Computed values

formula & symmetry & case & method & remark & result \\
\hline
As-substituted ZnSe (F-43m, Se-site dopant fraction 6.25%, dopant concentration 1.4×10²¹ cm⁻³) & - & periodic neutral impurities, r2SCAN lattice of the undoped host, spin-orbit coupling neglected & HSE06 on r2SCAN geometries & not checked against measurements & dopant scattering potential for holes (rms matrix element times cell volume, between states 0.78 Å⁻¹ apart and 0.21 eV from the band edge) 150 eV Å³ \\
Si-terminated CoSi2(111)/Ti(0001) coincidence interface containing interstitial C & - & one solute per 0.86 nm² of interface, lattice-matched at 7:12 surface cells with a 10.9° twist, mismatch strain of -2.2% and -2.2% taken up by Ti & PBEsol & the same calculation in r2SCAN missed its lab check; an idealized interface, with no sites tried inside the Ti; the partner has distorted; it's nearly two separate defects in one place; the fracture surfaces are metastable; the interface was relaxed in a higher electronic state; the conductor would break within itself first & Rice-Wang change in the work of separation per solute atom (negative if embrittling) (solute on the CoSi2 fracture surface) 3.24 eV \\
W(CH3)6 + Zn(C2H5)2 → W(C2H5)(CH3)5 + Zn(C2H5)(CH3) ligand-exchange transition state in the gas phase & - & singlet channel, step 1 out of 2 & ωB97X-D3(BJ) & - & Zn-C distance (bond that the reaction forms) 2.67 Å; Zn-C Mayer bond order (bond that the reaction forms) 0.11 \\
4H-SiC & P63mc & Al on Si's site next to B on C's site, in its lowest form at each charge & HSE06 & not checked against measurements & lowest principal value of the elastic dipole (positive if it expands the crystal) (charge +4, Fermi level at the valence band top) -10.0 eV; middle principal value of the elastic dipole (positive if it expands the crystal) (charge +4, Fermi level at the valence band top) 5.9 eV; highest principal value of the elastic dipole (positive if it expands the crystal) (charge +4, Fermi level at the valence band top) 5.9 eV \\